First-principles data

crystal & case & functional & remark & result \\
\hline
Hf0.5Zr0.5O2:Si (Pca2₁, Si on 3.12% of cation sites) & all stresses relaxed to zero, one SQS model Zr16Hf15SiO64, homogeneous (not domain-wall) switching with polar and spacer layers swapped & PBEsol & not checked against measurements; another path to the same state is lower & ferroelectric switching barrier 77.6 meV per formula unit \\
Pca21-phase HfO2 with silicon on 3.12% of its cation sites and charge-uncompensated vacancies on 3.12% of its O sites & fully relaxed, one Hf31SiO62 SQS, lowest unconstrained polarization switching pathway found for 32 f.u. & r2SCAN & not checked against measurements; the saddle is unconfirmed; a path that begins at a vacancy wasn't tried & ferroelectric switching barrier 43.1 meV per formula unit \\
polar orthorhombic (Pca21) ZrO2 with Y on 6.25% of the cation sites and compensating vacancies on 1.56% of the O sites & (001) film at -3% biaxial strain, one quasi-random Zr30Y2O63 cell, uniform polarization reversal with the polar and spacer layers swapping roles & r2SCAN+rVV10 & not checked against measurements & ferroelectric switching barrier 39.7 meV per formula unit; E_reversed − E_initial (dopants fixed in place) 24.8 meV per formula unit; c-axis spontaneous polarization, half the polarization change on switching 56.2 μC/cm2 \\
polar o-ZrO2 with 6.25% of the cations replaced by Fe and 1.56% of the O sites left vacant as compensation & fully relaxed, one Zr30Fe2O63 SQS, lowest unconstrained polarization switching pathway found for 32 f.u. & HSE06 on r2SCAN+rVV10 geometries & not checked against measurements & ferroelectric switching barrier 25.5 meV per formula unit \\
polar orthorhombic (Pca21) Hf0.5Zr0.5O2 with Ti on 12.5% of the cation sites & stress-free, one quasi-random Hf14Zr14Ti4O64 cell, uniform polarization reversal through the tetragonal structure & r2SCAN+rVV10 & not checked against measurements; the tetragonal structure is distorted & ferroelectric switching barrier 51.4 meV per formula unit; E_reversed − E_initial (dopants fixed in place) 3.4 meV per formula unit; c-axis spontaneous polarization, half the polarization change on switching 53.6 μC/cm2 \\
polar orthorhombic (Pca21) Hf0.5Zr0.5O2 with Ca on 6.25% of the cation sites and W on 6.25% of the cation sites & stress-free, one quasi-random Hf14Zr14Ca2W2O64 cell, uniform polarization reversal through the tetragonal structure & r2SCAN+rVV10 & not checked against measurements & ferroelectric switching barrier 35.1 meV per formula unit; E_reversed − E_initial (dopants fixed in place) -9.2 meV per formula unit; c-axis spontaneous polarization, half the polarization change on switching 52.7 μC/cm2 \\
polar orthorhombic (Pca21) ZrO2 with Ge on 6.25% of the cation sites & (001) film at +2% biaxial strain, one quasi-random Zr30Ge2O64 cell, uniform polarization reversal through the tetragonal structure & LDA & not checked against measurements & ferroelectric switching barrier 15.4 meV per formula unit; E_reversed − E_initial (dopants fixed in place) 8.9 meV per formula unit; c-axis spontaneous polarization, half the polarization change on switching 40.6 μC/cm2 \\
Gd-doped wurtzite GaN with Gd on 16.7% of cation sites & (0001) film, -2% biaxial strain, one Ga40Gd8N48 SQS, lowest-barrier unconstrained switching path found, 48 f.u. & PBEsol & not checked against measurements & ferroelectric switching barrier 90.9 meV per formula unit \\